Computed values

wurtzite CdTe in P63mc, Mn substituting for Cd, 1 in 18; r2SCAN; net spin magnetization integrated over the cell 5 Bohr magnetons; largest local spin magnetic moment μ_spin 4.527 Bohr magnetons
Zn2HfO4 in Pbam, Nb substituting for Hf, 1 in 4; PBEsol; net spin magnetization integrated over the cell 0.934 Bohr magnetons; largest local spin magnetic moment μ_spin 0.657 Bohr magnetons
RbNaS in P4/nmm, no. 129, zinc substituting for sodium (ZnNa), site fraction 1/8; r2SCAN (remark: doubtful); net spin magnetization integrated over the cell 0.111 Bohr magnetons; largest local spin magnetic moment μ_spin 0.007 Bohr magnetons
Ba4SSe3 in R-3m, no. 166, neutral selenium vacancy (VSe) (site 2 of 2), supercell of 32 atoms; LDA; net spin magnetization integrated over the cell 0.000 Bohr magnetons; largest local spin magnetic moment μ_spin 0.000 Bohr magnetons
Sr3CaS4 in P4/mmm, no. 123, phosphorus substituting for sulfur (PS) (next to 6 Sr), site fraction 1/16; rev-vdW-DF2; net spin magnetization integrated over the cell 1.001 Bohr magnetons; largest local spin magnetic moment μ_spin 0.291 Bohr magnetons
CsRb2BiF6 in R3, neutral H interstitial, 40-atom cell; r2SCAN (remark: doubtful); net spin magnetization integrated over the cell 0.001 Bohr magnetons; largest local spin magnetic moment μ_spin 0.000 Bohr magnetons
NiTa2O6 in P4_2/mnm, no. 136, calcium substituting for tantalum (CaTa), site fraction 1/8; PBEsol; net spin magnetization integrated over the cell 5 Bohr magnetons; largest local spin magnetic moment μ_spin 1.188 Bohr magnetons
Ga7AlTe2Se6 in P3m1, no. 156, cadmium substituting for gallium (CdGa) (site 3 of 7), site fraction 1/28; r2SCAN+D3(BJ)-ATM (remark: doubtful: the moment doesn't fit the electron count, so bands are partly filled on this k-mesh); net spin magnetization integrated over the cell 0.838 Bohr magnetons; largest local spin magnetic moment μ_spin 0.078 Bohr magnetons
CsHS2O7 in P-1, N substituting for O (site 7 of 7), 1 in 28; LDA; net spin magnetization integrated over the cell 1 Bohr magnetons; largest local spin magnetic moment μ_spin 0.694 Bohr magnetons
FePt3 in P4/mmm, Ni substituting for Pt (site 2 of 2), 1 in 24; HSE06 (remark: doubtful); net spin magnetization integrated over the cell 3.723 Bohr magnetons
Ge in P42/mnm, neutral Ge vacancy (site 1 of 2), 48-atom cell; r2SCAN (remark: doubtful); net spin magnetization integrated over the cell 0.250 Bohr magnetons; largest local spin magnetic moment μ_spin 0.018 Bohr magnetons
SrGd2O4 in Fd-3m, Pb substituting for Sr, 1 in 4; r2SCAN; net spin magnetization integrated over the cell 56 Bohr magnetons; largest local spin magnetic moment μ_spin 6.746 Bohr magnetons
alpha-NiMoO4, indium substituting for nickel (InNi) (site 2 of 2), site fraction 1/4; r2SCAN+rVV10; net spin magnetization integrated over the cell 5 Bohr magnetons; largest local spin magnetic moment μ_spin 1.668 Bohr magnetons
ZrNb2MoS8 in P3m1, Cr substituting for Nb (site 1 of 2), 1 in 6; HSEsol; net spin magnetization integrated over the cell 4.872 Bohr magnetons; largest local spin magnetic moment μ_spin 2.719 Bohr magnetons
InGaAl2P4 in Amm2, no. 38, titanium substituting for indium (TiIn), site fraction 1/4; PBEsol; net spin magnetization integrated over the cell 1 Bohr magnetons; largest local spin magnetic moment μ_spin 0.639 Bohr magnetons
ScAl5N6 in P31m, no. 157, neutral aluminum vacancy (VAl) (site 2 of 2), supercell of 36 atoms; PBEsol; net spin magnetization integrated over the cell 3 Bohr magnetons; largest local spin magnetic moment μ_spin 0.510 Bohr magnetons